Relaxed structures from a DFT study of interstitial H near the interface of HfSiO4 on Si(001)

They can include metastable forms and reference structures, such as a clean host or a free molecule. Learned potentials proposed many of the starting structures, and made any amorphous part.

A periodic cell (H5Hf19O88Si123, charge -1), relaxed in r2SCAN:
235
Lattice="10.8885 0 0 0 10.8885 0 -1.2979 0.0441 32.6726" pbc="T T T"
O 9.251 1.435 0.133
O 1.212 3.943 0.057
O 3.594 6.821 0.059
Si 4.829 5.779 0.43
Si 5.63 10.252 0.438
Si 0.256 5.228 0.453
Si 8.11 2.506 0.629
Si 7.437 8.657 0.617
Si 10.354 0.353 0.685
Si 2.287 2.891 0.744
Si 2.554 7.93 0.72
Si 9.332 4.187 1.729
Si 6.485 1.245 1.76
Si 6.456 6.88 1.787
Si 3.846 9.537 1.846
Si 3.851 4.158 1.899
Si 9.194 9.575 1.877
Si 1.047 1.419 2.039
Si 1.108 6.732 2.056
Si 5.197 2.693 3.149
Si 7.893 5.496 3.085
Si 2.472 0.004 3.227
Si 10.563 8.179 3.219
Si 7.86 0.032 3.275
Si 10.587 2.852 3.287
Si 5.129 8.158 3.276
Si 2.511 5.436 3.383
Si 6.569 4.095 4.498
Si 3.812 1.393 4.576
Si 9.229 1.431 4.599
Si 9.197 6.822 4.564
Si 1.085 9.531 4.567
Si 6.503 9.541 4.618
Si 1.086 4.109 4.685
Si 3.828 6.836 4.695
Si 10.616 0.037 5.917
Si 5.221 5.436 5.944
Si 5.152 0.035 5.963
Si 2.451 2.719 5.985
Si 7.885 2.778 5.953
Si 10.585 5.497 5.964
Si 2.429 8.206 5.986
Si 7.864 8.171 5.959
Si 1.079 1.363 7.336
Si 6.522 1.41 7.305
Si 3.828 4.103 7.308
Si 9.245 4.123 7.337
Si 1.066 6.843 7.326
Si 3.795 9.567 7.344
Si 9.248 9.553 7.275
Si 6.535 6.806 7.35
Si 7.882 0.019 8.634
Si 2.438 0.025 8.718
Si -0.278 2.747 8.686
Si 5.185 2.77 8.684
Si 2.462 5.483 8.655
Si 7.892 5.459 8.725
Si -0.295 8.206 8.663
Si 5.151 8.179 8.694
Si 3.832 1.413 10.034
Si 9.219 1.367 10.016
Si 1.116 4.122 10.022
Si 9.252 6.854 10.047
Si 1.06 9.531 10.047
Si 6.541 9.552 10.028
Si 6.501 4.129 10.098
Si 3.808 6.806 10.075
Si -0.305 0.017 11.376
Si 5.176 0.034 11.385
Si 7.843 2.69 11.396
Si 2.521 2.809 11.39
Si -0.256 5.483 11.373
Si 2.41 8.16 11.407
Si 7.907 8.219 11.408
Si 5.247 5.578 11.498
Si 1.116 1.402 12.616
Si 9.259 4.067 12.646
Si 3.768 9.58 12.701
Si 6.484 1.359 12.841
Si 3.872 4.162 12.813
Si 1.075 6.803 12.819
Si 9.243 9.571 12.795
Si 6.656 7.002 12.987
Si -0.222 2.739 13.921
Si 2.415 0.061 13.996
Si 7.9 5.309 14.052
Si 5.068 8.308 14.147
Si 5.143 2.744 14.235
Si 2.47 5.467 14.194
H 7.573 7.867 14.161
Si -0.319 8.163 14.153
Si 7.837 10.861 14.198
Si 9.313 1.444 15.286
Si 1.059 4.023 15.407
Si 9.087 6.805 15.399
Si 1.151 9.562 15.393
Si 3.663 1.369 15.503
Si 3.835 6.871 15.55
Si 6.605 4.044 15.578
Si 6.508 9.48 15.653
Si -0.131 0.192 16.603
Si -0.492 5.301 16.57
Si 5.635 5.879 16.679
Si 8.366 2.968 16.79
Si 2.735 8.525 16.816
Si 4.909 10.782 16.822
Si 2.014 2.436 16.871
Si 7.341 7.542 16.855
O 9.371 4.198 17.257
O 0.895 1.272 17.388
O 3.845 9.638 17.55
H 9.981 10.335 17.624
O 0.344 6.14 17.694
O 5.34 0.83 18.113
O 8.213 2.039 18.1
H 5.266 5.54 18.078
O 2.057 8.22 18.288
O 2.373 2.983 18.36
O 7.605 7.53 18.492
Hf 0.569 7.159 19.3
O 3.132 0.645 19.628
Si 4.765 1.003 19.604
O -0.326 0.455 19.839
O 9.899 8.563 19.769
Hf 3.175 9.413 19.847
Hf 8.826 1.728 19.947
Hf 1.496 2.093 19.945
O 9.787 5.887 20.006
O -0.138 3.26 20.139
O 4.135 7.736 20.106
O 5.072 2.448 20.238
O 7.503 0.388 20.301
O 4.309 5.049 20.253
O 1.923 6.255 20.337
Hf 8.223 7.295 20.339
O 1.26 9.227 20.347
O 8.301 3.638 20.458
Si -0.242 9.844 20.502
O 5.189 10.541 20.469
Si 9.694 4.389 20.715
Si 3.493 6.371 20.74
Si 4.212 3.618 21.002
O 2.674 3.163 21.08
O 7.581 8.987 21.264
Si 6.607 10.365 21.43
O 7.027 6.228 21.654
O 1.366 0.951 21.888
O 9.321 1.667 22.114
O 3.158 9.761 22.052
O -0.647 9.906 22.066
O 9.947 4.732 22.291
O 3.603 6.565 22.324
O 9.276 7.362 22.353
O 4.875 3.884 22.496
O 5.725 9.246 22.604
Si 2.649 0.294 22.705
O 6.899 0.567 22.651
O 3.817 1.353 22.921
Si 8.001 1.67 23.12
Si 9.643 6.033 23.218
Hf 7.33 8.004 23.183
Hf -0.198 0.4 23.302
Hf 6.53 5.05 23.309
Hf 4.109 8.202 23.306
O 7.302 3.104 23.369
O 5.722 6.966 23.893
O 2.059 7.995 24.016
O 8.232 5.886 24.051
O 1.838 10.899 24.099
Hf 4.573 2.677 24.188
O 0.025 6.178 24.186
O 8.883 0.995 24.354
O 7.829 9.131 24.663
Si 1.326 6.818 24.878
O 5.67 1.297 25.015
O -0.246 10.023 24.952
O 5.61 4.386 25.169
O 2.428 5.666 25.21
O 3.96 9.205 25.16
O 3.009 3.114 25.321
Hf 1.73 9.434 25.711
Hf 8.85 10.319 25.786
Si 2.523 4.388 26.2
O 0.95 7.679 26.198
Si 5.901 1.092 26.577
Si 4.519 9.261 26.685
O 7.438 0.677 26.921
O -1.061 1.179 26.949
O 1.065 4.27 26.93
O 5.648 8.159 27.058
O 5.054 10.722 27.08
Hf 5.705 4.418 27.201
O 1.204 10.632 27.211
O 5.614 2.489 27.303
O 3.583 4.61 27.441
O 8.979 9.175 27.403
O 3.155 9.093 27.524
O 7.625 4.71 27.727
Si 0.205 0.774 27.814
O 1.128 2.013 28.395
O 5.189 6.139 28.64
Si 5.799 7.647 28.615
Hf 8.405 1.093 28.674
Hf 0.598 4.094 28.776
O 9.567 3.205 28.884
Si 8.473 8.889 28.901
Si 8.644 4.598 28.978
O 7.384 7.675 28.99
O 3.535 0.844 29.056
O -0.925 5.609 29.05
O -0.59 0.295 29.18
O 5.247 3.803 29.546
O 7.838 10.263 29.467
Si 2.308 1.694 29.575
O 1.618 5.715 29.634
O 4.908 8.563 29.584
Hf 3.68 5.043 29.695
Hf 3.35 9.775 29.66
O 7.173 2.074 29.78
O -1.087 8.505 29.818
O 2.407 3.307 29.889
O 1.617 8.773 29.923
O 7.721 4.553 30.321
Si 6.548 3.399 30.427
Hf 0.179 7.016 30.397
O 1.575 0.67 30.607
Hf 0.195 10.1 30.74
O 3.977 5.391 31.582
O 3.852 10.262 31.556
O -0.949 6.098 31.716
H 6.562 8.298 31.919
O 6.117 3.194 31.961
O -1.044 10.795 32.038
O 0.402 8.425 32.054
H 1.695 2.233 32.325

A periodic cell (H5Hf19O88Si123, charge -1), relaxed in r2SCAN:
235
Lattice="10.8885 0 0 0 10.8885 0 -1.2979 0.0441 32.6726" pbc="T T T"
O 9.25 1.432 0.132
O 1.21 3.94 0.056
O 3.592 6.816 0.058
Si 4.827 5.776 0.431
Si 5.631 10.247 0.436
Si 0.254 5.225 0.452
Si 8.109 2.502 0.629
Si 7.436 8.652 0.617
Si 10.353 0.35 0.684
Si 2.284 2.888 0.744
Si 2.554 7.927 0.72
Si 9.331 4.184 1.728
Si 6.483 1.24 1.757
Si 6.454 6.875 1.787
Si 3.847 9.533 1.844
Si 3.849 4.154 1.899
Si 9.194 9.571 1.877
Si 1.046 1.415 2.039
Si 1.106 6.729 2.055
Si 5.195 2.687 3.146
Si 7.891 5.491 3.086
Si 10.562 8.175 3.22
Si 2.472 10.888 3.225
Si 7.858 0.028 3.274
Si 10.584 2.848 3.287
Si 5.128 8.154 3.276
Si 2.508 5.431 3.382
Si 6.567 4.086 4.495
Si 3.811 1.388 4.575
Si 9.226 1.427 4.598
Si 9.195 6.819 4.565
Si 1.086 9.527 4.566
Si 6.505 9.535 4.618
Si 1.083 4.103 4.684
Si 3.826 6.831 4.693
Si 10.617 0.034 5.913
Si 5.22 5.428 5.937
Si 5.153 0.029 5.958
Si 2.447 2.71 5.983
Si 7.883 2.771 5.956
Si 10.578 5.489 5.964
Si 2.429 8.2 5.986
Si 7.866 8.169 5.965
Si 1.071 1.359 7.337
Si 6.523 1.395 7.305
Si 3.827 4.095 7.3
Si 9.242 4.115 7.343
Si 1.057 6.838 7.322
Si 6.535 6.792 7.345
Si 3.796 9.564 7.341
Si 9.255 9.555 7.28
Si 7.899 0.026 8.643
Si 2.445 5.465 8.641
Si 2.433 0.02 8.711
Si -0.292 2.731 8.697
Si 5.184 2.76 8.672
Si 7.885 5.45 8.732
Si -0.291 8.204 8.669
Si 5.159 8.173 8.682
Si 3.828 1.406 10.019
Si 1.103 4.113 10.025
Si 3.774 6.818 10.04
Si 9.256 6.848 10.05
Si 6.553 9.545 10.013
Si 9.189 1.396 10.056
Si 6.537 4.066 10.095
Si 1.067 9.529 10.056
Si 5.166 10.893 11.335
Si -0.313 0.017 11.363
Si 2.503 2.786 11.387
Si -0.268 5.473 11.384
Si 5.153 5.473 11.392
Si 2.416 8.16 11.433
Si 7.897 8.198 11.424
Si 7.753 2.604 11.505
Si 1.105 1.383 12.629
Si 9.21 4.077 12.629
Si 3.829 9.551 12.705
Si 3.83 4.153 12.824
Si 1.061 6.799 12.825
Si 6.501 6.828 12.76
Si 9.265 9.56 12.8
Si 6.264 1.132 13.084
Si -0.23 2.771 13.912
Si 2.454 0.057 13.997
H 5.324 0.209 14.027
Si 7.866 5.399 14.028
Si 5.188 8.256 14.13
Si 2.466 5.49 14.2
Si -0.306 8.179 14.172
Si 7.921 10.834 14.247
Si 5.118 2.814 14.275
Si 9.352 1.463 15.307
Si 1.052 4.044 15.412
Si 9.084 6.831 15.428
Si 1.16 9.595 15.407
Si 3.658 1.403 15.515
Si 3.873 6.882 15.538
Si 6.602 4.106 15.578
Si 6.539 9.499 15.69
Si -0.106 0.226 16.641
Si -0.505 5.307 16.569
Si 5.631 5.895 16.727
Si 8.355 2.98 16.784
Si 2.748 8.536 16.806
Si 4.903 10.806 16.812
Si 2.02 2.463 16.895
Si 7.32 7.561 16.89
O 9.362 4.21 17.254
O 0.907 1.3 17.46
O 3.853 9.649 17.54
H 9.99 10.349 17.635
O 0.315 6.181 17.671
O 5.36 0.827 18.113
O 8.193 2.062 18.101
H 5.249 5.536 18.115
O 2.087 8.201 18.277
O 2.388 3.026 18.375
O 7.632 7.535 18.514
Hf 0.578 7.172 19.295
O 3.145 0.649 19.617
Si 4.778 1.004 19.602
O -0.335 0.459 19.842
O 9.909 8.564 19.776
Hf 3.192 9.415 19.842
Hf 8.823 1.736 19.945
Hf 1.5 2.092 19.929
O 9.807 5.89 20.014
O -0.133 3.259 20.14
O 4.144 7.734 20.111
O 5.082 2.448 20.238
O 7.503 0.393 20.302
O 4.312 5.047 20.257
O 1.927 6.257 20.329
O 1.269 9.239 20.317
Hf 8.241 7.293 20.36
O 8.309 3.648 20.461
Si -0.235 9.849 20.502
O 5.194 10.538 20.468
Si 9.706 4.392 20.721
Si 3.496 6.37 20.741
Si 4.214 3.614 21.003
O 2.678 3.154 21.079
O 7.591 8.991 21.274
Si 6.612 10.365 21.433
O 7.033 6.228 21.661
O 1.369 0.95 21.881
O 3.158 9.759 22.045
O 9.322 1.664 22.11
O -0.627 9.9 22.067
O 9.954 4.732 22.299
O 3.598 6.563 22.325
O 9.281 7.362 22.365
O 4.878 3.88 22.498
O 5.726 9.245 22.604
Si 2.651 0.293 22.699
O 6.902 0.566 22.653
O 3.822 1.348 22.919
Si 8.005 1.669 23.119
Si 9.645 6.03 23.229
Hf 7.328 8.004 23.191
Hf -0.192 0.401 23.3
Hf 6.532 5.045 23.314
Hf 4.109 8.2 23.305
O 7.31 3.105 23.368
O 5.719 6.965 23.895
O 2.059 7.994 24.017
O 8.233 5.882 24.059
O 1.842 10.899 24.094
Hf 4.569 2.675 24.188
O 0.026 6.177 24.198
O 8.889 0.996 24.352
O 7.829 9.133 24.668
Si 1.329 6.818 24.883
O 5.672 1.299 25.014
O -0.242 10.024 24.951
O 5.611 4.382 25.169
O 2.432 5.667 25.213
O 3.963 9.205 25.158
O 3.006 3.113 25.321
Hf 1.734 9.435 25.711
Hf 8.855 10.321 25.787
Si 2.524 4.387 26.201
O 0.956 7.682 26.202
Si 5.904 1.092 26.577
Si 4.522 9.26 26.682
O 7.442 0.678 26.919
O -1.057 1.179 26.949
O 1.065 4.271 26.93
O 5.649 8.157 27.055
O 5.059 10.721 27.078
Hf 5.706 4.416 27.203
O 1.209 10.636 27.208
O 5.616 2.487 27.304
O 3.584 4.606 27.441
O 8.983 9.176 27.402
O 3.157 9.094 27.521
O 7.626 4.708 27.727
Si 0.208 0.775 27.814
O 1.13 2.014 28.396
O 5.19 6.138 28.639
Si 5.801 7.646 28.613
Hf 8.408 1.093 28.674
Hf 0.6 4.094 28.777
O 9.569 3.204 28.884
Si 8.476 8.889 28.899
Si 8.646 4.596 28.979
O -0.923 5.608 29.05
O 7.386 7.675 28.986
O 3.537 0.844 29.055
O -0.587 0.294 29.178
O 5.249 3.803 29.544
O 7.84 10.262 29.465
Si 2.311 1.694 29.575
O 1.62 5.715 29.634
O 4.911 8.563 29.581
Hf 3.682 5.042 29.696
Hf 3.351 9.774 29.658
O 7.175 2.073 29.779
O -1.085 8.504 29.817
O 2.41 3.307 29.89
O 1.619 8.773 29.921
O 7.722 4.552 30.322
Si 6.549 3.398 30.426
Hf 0.18 7.015 30.398
O 1.576 0.67 30.607
Hf 0.197 10.099 30.74
O 3.978 5.388 31.582
O 3.853 10.259 31.553
O -0.948 6.096 31.715
H 6.563 8.293 31.92
O 6.116 3.191 31.959
O -1.044 10.794 32.037
O 0.403 8.424 32.053
H 1.693 2.23 32.325

A periodic cell (H5Hf19O88Si123, charge -1), relaxed in r2SCAN:
235
Lattice="10.8885 0 0 0 10.8885 0 -1.2979 0.0441 32.6726" pbc="T T T"
O 1.217 3.924 0.049
O 9.253 1.411 0.128
O 3.601 6.8 0.065
Si 0.263 5.21 0.444
Si 4.836 5.758 0.425
Si 5.637 10.229 0.429
Si 8.116 2.485 0.626
Si 7.443 8.632 0.605
Si 10.358 0.331 0.678
Si 2.291 2.869 0.733
Si 2.56 7.911 0.715
Si 9.342 4.163 1.722
Si 6.492 1.218 1.754
Si 6.466 6.852 1.776
Si 3.856 9.512 1.842
Si 3.857 4.131 1.889
Si 9.2 9.548 1.866
Si 1.053 1.396 2.029
Si 1.116 6.709 2.05
Si 5.2 2.664 3.139
Si 7.899 5.468 3.077
Si 10.567 8.152 3.21
Si 2.475 10.867 3.215
Si 10.592 2.825 3.278
Si 5.14 8.126 3.263
Si 7.866 10.89 3.266
Si 2.517 5.406 3.372
Si 6.574 4.062 4.486
Si 3.815 1.363 4.565
Si 9.237 1.4 4.588
Si 9.202 6.795 4.554
Si 1.091 9.505 4.556
Si 6.512 9.503 4.605
Si 1.093 4.078 4.674
Si 3.84 6.802 4.681
Si 10.623 0.008 5.91
Si 7.887 2.74 5.94
Si 5.229 5.401 5.934
Si 10.588 5.465 5.947
Si 5.151 10.878 5.939
Si 2.453 2.685 5.975
Si 7.874 8.142 5.957
Si 2.441 8.174 5.964
Si 1.085 1.329 7.333
Si 6.525 1.351 7.275
Si 3.834 4.064 7.294
Si 9.251 4.085 7.319
Si 1.075 6.814 7.296
Si 6.542 6.771 7.34
Si 3.797 9.532 7.334
Si 9.261 9.525 7.275
Si 5.176 2.689 8.645
Si 2.455 5.448 8.627
Si -0.261 8.179 8.646
Si 7.881 10.872 8.631
Si -0.278 2.713 8.677
Si 7.905 5.424 8.707
Si 5.16 8.148 8.683
Si 2.44 10.872 8.716
Si 9.216 1.337 10.011
Si 3.837 1.354 10.038
Si 6.518 4.028 10.025
Si 1.121 4.091 10.003
Si 3.779 6.793 10.041
Si 9.291 6.821 10.011
Si 6.542 9.515 10.032
Si 1.077 9.494 10.065
Si 5.141 5.388 11.345
Si 7.853 2.663 11.409
Si 2.498 2.756 11.365
Si -0.231 5.463 11.36
Si 7.933 8.157 11.37
Si -0.324 10.867 11.366
Si 5.186 10.875 11.41
Si 2.439 8.142 11.452
Si 1.064 1.398 12.603
Si 9.263 4.081 12.635
Si 6.614 6.666 12.611
Si 6.487 1.327 12.85
Si 3.835 4.088 12.813
Si 1.075 6.782 12.831
Si 9.229 9.527 12.794
Si 3.765 9.591 12.768
H 5.793 7.524 13.541
Si -0.246 2.744 13.914
Si 2.37 0.09 13.996
Si 7.894 5.342 14.015
Si 5.144 2.717 14.242
Si 2.481 5.441 14.195
Si -0.312 8.169 14.166
Si 7.839 10.829 14.211
Si 4.594 8.748 14.759
Si 9.311 1.427 15.282
Si 1.044 4.023 15.4
Si 9.079 6.813 15.402
Si 1.16 9.559 15.4
Si 3.654 1.359 15.512
Si 6.617 4.049 15.548
Si 3.785 6.774 15.664
Si 6.537 9.55 15.788
Si -0.135 0.176 16.591
Si -0.5 5.306 16.558
Si 5.649 5.84 16.7
Si 8.367 2.96 16.772
Si 2.844 8.616 16.769
Si 2.002 2.44 16.874
Si 7.319 7.535 16.872
Si 4.898 10.819 16.882
O 9.371 4.196 17.228
O 0.898 1.258 17.35
H 9.969 10.344 17.626
O 0.301 6.197 17.654
O 3.895 9.698 17.725
O 5.297 0.951 18.134
O 8.207 2.061 18.097
H 5.348 5.453 18.102
O 2.067 8.323 18.258
O 2.34 2.995 18.362
O 7.645 7.523 18.486
Hf 0.6 7.244 19.244
Si 4.75 1.064 19.638
O 3.121 0.705 19.691
O -0.314 0.5 19.848
O 9.907 8.608 19.763
Hf 3.18 9.452 19.82
Hf 8.834 1.771 19.951
Hf 1.5 2.136 19.986
O 9.807 5.929 20.003
O -0.142 3.296 20.144
O 4.141 7.78 20.13
O 7.523 0.421 20.306
O 5.069 2.5 20.287
O 4.311 5.097 20.264
O 1.923 6.3 20.283
Hf 8.253 7.323 20.347
O 1.264 9.264 20.359
O 8.305 3.682 20.45
Si -0.233 9.884 20.506
O 5.198 10.59 20.47
Si 9.699 4.436 20.712
Si 3.48 6.417 20.736
Si 4.206 3.676 21.029
O 2.664 3.232 21.104
O 7.582 9.015 21.255
Si 6.613 10.397 21.423
O 7.047 6.255 21.655
O 1.363 0.999 21.918
O 9.318 1.708 22.124
O 3.161 9.804 22.078
O -0.649 9.947 22.068
O 9.942 4.768 22.292
O 3.553 6.599 22.325
O 9.281 7.4 22.36
O 4.866 3.944 22.522
O 5.726 9.274 22.598
Si 2.652 0.333 22.725
O 6.902 0.589 22.652
O 3.816 1.399 22.933
Si 7.995 1.695 23.126
Si 9.644 6.067 23.223
Hf 7.32 8.037 23.174
Hf -0.2 0.434 23.31
Hf 6.537 5.088 23.311
Hf 4.092 8.238 23.286
O 7.279 3.122 23.378
O 5.712 6.988 23.87
O 2.048 8.022 24.026
O 1.839 0.048 24.119
O 8.236 5.918 24.059
Hf 4.6 2.706 24.193
O 0.025 6.199 24.194
O 8.878 1.019 24.361
O 7.821 9.149 24.668
Si 1.325 6.839 24.886
O 5.684 1.309 25.017
O -0.247 10.044 24.956
O 5.627 4.417 25.185
O 2.429 5.689 25.221
O 3.961 9.216 25.158
O 3.031 3.139 25.325
Hf 1.729 9.452 25.709
Hf 8.847 10.334 25.784
Si 2.532 4.405 26.202
O 0.949 7.699 26.208
Si 5.905 1.103 26.579
Si 4.526 9.267 26.678
O 7.44 0.688 26.929
O 1.073 4.274 26.931
O -1.056 1.187 26.956
O 5.653 8.164 27.056
O 5.059 10.729 27.076
Hf 5.714 4.429 27.203
O 1.206 10.627 27.232
O 5.613 2.499 27.305
O 3.587 4.624 27.449
O 8.981 9.192 27.404
O 3.166 9.099 27.527
O 7.634 4.711 27.735
Si 0.207 0.776 27.821
O 1.135 2.015 28.396
O 5.199 6.144 28.644
Si 5.806 7.653 28.612
Hf 8.409 1.094 28.679
Hf 0.605 4.092 28.775
O 9.575 3.206 28.893
Si 8.478 8.895 28.899
Si 8.651 4.597 28.986
O 7.391 7.68 28.987
O 3.548 0.846 29.056
O -0.919 5.61 29.053
O -0.588 0.302 29.188
O 7.843 10.265 29.476
Si 2.318 1.693 29.572
O 5.252 3.805 29.553
O 1.623 5.713 29.636
O 4.916 8.568 29.584
Hf 3.352 9.773 29.645
Hf 3.687 5.044 29.688
O 7.177 2.075 29.785
O -1.081 8.505 29.814
O 2.414 3.306 29.89
O 1.622 8.764 29.919
O 7.727 4.553 30.33
Si 6.552 3.4 30.431
Hf 0.181 7.01 30.389
O 1.586 0.66 30.599
Hf 0.205 10.091 30.731
O 3.987 5.38 31.579
O 3.855 10.252 31.552
O -0.942 6.087 31.714
H 6.571 8.273 31.908
O 6.122 3.186 31.966
O -1.033 10.776 32.037
O 0.411 8.413 32.052
H 1.698 2.209 32.315

A periodic cell (H5Hf19O88Si123, net moment 1 μB), relaxed in r2SCAN:
235
Lattice="10.8885 0 0 0 10.8885 0 -1.2979 0.0441 32.6726" pbc="T T T"
O 1.222 3.933 0.048
O 9.254 1.422 0.128
O 3.607 6.811 0.066
Si 0.265 5.216 0.443
Si 4.84 5.766 0.425
Si 5.641 10.239 0.43
Si 8.115 2.495 0.623
Si 7.449 8.642 0.601
Si 10.359 0.342 0.678
Si 2.296 2.877 0.729
Si 2.563 7.92 0.713
Si 9.345 4.172 1.719
Si 6.496 1.228 1.754
Si 6.473 6.862 1.772
Si 3.859 9.521 1.839
Si 3.861 4.14 1.888
Si 9.204 9.558 1.865
Si 1.058 1.405 2.026
Si 1.12 6.716 2.048
Si 5.206 2.675 3.136
Si 7.906 5.479 3.072
Si 10.574 8.163 3.207
Si 2.482 10.877 3.212
Si 7.872 0.013 3.264
Si 10.598 2.835 3.273
Si 5.146 8.136 3.257
Si 2.523 5.416 3.37
Si 6.582 4.073 4.481
Si 3.822 1.373 4.561
Si 9.244 1.411 4.583
Si 9.209 6.805 4.55
Si 1.099 9.514 4.552
Si 6.518 9.514 4.601
Si 1.098 4.088 4.669
Si 3.848 6.814 4.675
Si 10.632 0.02 5.902
Si 7.896 2.753 5.935
Si 5.237 5.413 5.925
Si 10.595 5.475 5.943
Si 7.882 8.154 5.95
Si 5.16 10.89 5.935
Si 2.46 2.696 5.969
Si 2.45 8.185 5.96
Si 1.092 1.342 7.326
Si 6.538 1.361 7.269
Si 3.844 4.076 7.283
Si 9.259 4.097 7.315
Si 1.087 6.821 7.29
Si 6.55 6.783 7.331
Si 3.805 9.546 7.329
Si 9.273 9.536 7.264
Si 5.19 2.705 8.632
Si 2.465 5.452 8.621
Si -0.25 8.19 8.633
Si 7.9 10.885 8.624
Si -0.269 2.725 8.672
Si 7.911 5.439 8.7
Si 5.17 8.161 8.672
Si 2.448 10.89 8.709
Si 3.844 1.382 10.023
Si 9.229 1.35 10.011
Si 6.53 4.041 10.019
Si 1.128 4.099 10.003
Si 3.788 6.806 10.027
Si 9.303 6.833 9.999
Si 6.554 9.53 10.017
Si 1.08 9.51 10.051
Si 5.138 5.393 11.338
Si 5.205 0.02 11.378
Si 7.866 2.679 11.406
Si 2.509 2.769 11.372
Si -0.227 5.473 11.353
Si 2.436 8.148 11.427
Si 7.956 8.183 11.358
Si -0.31 10.879 11.368
Si 6.709 6.598 12.541
Si 1.102 1.382 12.614
Si 9.296 4.074 12.64
Si 3.791 9.599 12.709
Si 6.495 1.348 12.84
Si 3.839 4.11 12.827
Si 1.077 6.796 12.818
Si 9.239 9.545 12.802
H 5.887 7.504 13.563
Si -0.206 2.74 13.922
Si 2.42 0.068 14
Si 7.929 5.328 14.033
Si 5.155 2.733 14.239
Si 2.474 5.475 14.2
Si -0.307 8.17 14.163
Si 7.846 10.859 14.207
Si 4.878 8.546 14.449
Si 9.317 1.45 15.284
Si 1.053 4.044 15.418
Si 9.082 6.829 15.416
Si 1.159 9.573 15.396
Si 3.658 1.382 15.511
Si 6.608 4.069 15.561
Si 3.79 6.859 15.637
Si 6.531 9.571 15.777
Si -0.136 0.193 16.597
Si -0.503 5.316 16.581
Si 5.632 5.877 16.698
Si 8.362 2.97 16.789
Si 2.002 2.452 16.893
Si 7.317 7.553 16.881
Si 2.728 8.564 16.851
Si 4.878 10.823 16.874
O 9.365 4.206 17.242
O 0.892 1.274 17.357
O 3.838 9.668 17.601
H 9.979 10.335 17.62
O 0.306 6.202 17.674
O 5.301 0.892 18.143
O 8.204 2.048 18.096
H 5.294 5.504 18.094
O 2.016 8.286 18.309
O 2.35 2.987 18.38
O 7.628 7.532 18.492
Hf 0.551 7.191 19.317
Si 4.742 1.035 19.646
O 3.112 0.673 19.667
O -0.33 0.47 19.85
O 9.884 8.588 19.781
Hf 3.155 9.441 19.897
Hf 8.818 1.739 19.962
Hf 1.491 2.126 20.005
O 9.784 5.904 20.011
O 4.124 7.759 20.087
O -0.147 3.282 20.152
O 7.492 0.402 20.306
O 5.059 2.476 20.276
O 4.311 5.073 20.259
O 1.921 6.269 20.312
O 8.291 3.655 20.447
Hf 8.217 7.306 20.369
O 1.239 9.224 20.397
Si -0.257 9.862 20.528
O 5.176 10.564 20.486
Si 9.68 4.407 20.724
Si 3.488 6.397 20.733
Si 4.208 3.656 21.033
O 2.665 3.212 21.112
O 7.568 9.002 21.271
Si 6.597 10.382 21.445
O 7.023 6.24 21.661
O 1.36 0.975 21.91
O 9.309 1.689 22.115
O 3.151 9.786 22.073
O -0.672 9.934 22.086
O 9.923 4.748 22.3
O 3.585 6.599 22.314
O 9.27 7.38 22.352
O 4.867 3.92 22.523
O 5.716 9.264 22.614
Si 2.645 0.319 22.732
O 6.894 0.586 22.658
O 3.813 1.38 22.927
Si 7.995 1.688 23.129
Si 9.636 6.054 23.227
Hf 7.321 8.023 23.2
Hf -0.206 0.42 23.328
Hf 6.527 5.064 23.336
Hf 4.103 8.216 23.324
O 7.299 3.123 23.378
O 5.711 6.982 23.901
O 2.057 8.009 24.029
O 1.833 0.033 24.12
O 8.226 5.921 24.064
Hf 4.57 2.694 24.209
O 0.023 6.196 24.184
O 8.881 1.015 24.361
O 7.818 9.156 24.669
Si 1.322 6.829 24.886
O 5.665 1.304 25.022
O -0.252 10.037 24.963
O 5.61 4.401 25.18
O 2.423 5.675 25.214
O 3.958 9.223 25.168
O 3.004 3.124 25.333
Hf 1.729 9.441 25.729
Hf 8.844 10.335 25.801
Si 2.516 4.399 26.208
O 0.944 7.687 26.208
Si 5.897 1.101 26.586
Si 4.521 9.268 26.691
O 7.436 0.695 26.928
O 1.057 4.28 26.934
O -1.062 1.184 26.955
O 5.646 8.161 27.059
O 5.06 10.726 27.09
Hf 5.703 4.427 27.217
O 1.196 10.627 27.233
O 5.6 2.499 27.305
O 3.576 4.622 27.448
O 8.971 9.184 27.407
O 3.154 9.099 27.525
O 7.623 4.712 27.735
Si 0.201 0.78 27.824
O 1.129 2.018 28.395
O 5.187 6.145 28.645
Si 5.797 7.652 28.619
Hf 8.401 1.101 28.685
Hf 0.595 4.095 28.781
O 9.565 3.208 28.893
Si 8.468 8.896 28.906
Si 8.642 4.601 28.987
O 7.382 7.68 28.995
O 3.542 0.851 29.052
O -0.927 5.613 29.054
O -0.595 0.308 29.19
O 5.246 3.809 29.546
O 7.835 10.269 29.474
Si 2.313 1.698 29.571
O 1.616 5.717 29.638
O 4.905 8.571 29.584
Hf 3.675 5.047 29.693
Hf 3.346 9.781 29.655
O 7.166 2.078 29.787
O -1.088 8.51 29.817
O 2.406 3.309 29.892
O 1.617 8.769 29.92
O 7.718 4.557 30.33
Si 6.543 3.405 30.43
Hf 0.175 7.016 30.389
O 1.584 0.662 30.597
Hf 0.2 10.096 30.731
O 3.987 5.382 31.581
O 3.855 10.262 31.555
O -0.946 6.094 31.715
H 6.578 8.285 31.905
O 6.114 3.192 31.966
O -1.035 10.784 32.038
O 0.41 8.418 32.053
H 1.705 2.217 32.313
